{"formula": "hexagonal tantalum nitride", "sg": "No. 189", "xc": "a learned potential, quasi-harmonic to first order, on a structure that the potential relaxed and DFT didn't", "thermal expansion coefficient along the c axis at 300 K from a machine-learned potential [ppm/K]": 5.2, "experimental value": "linear thermal expansion coefficient = 3.2 10⁻⁶/K (ε, hexagonal)"}
{"formula": "cubic YMgHg2", "sg": "No. 225", "xc": "r2SCAN meta-GGA", "volume per atom [Å³/atom]": 22.6}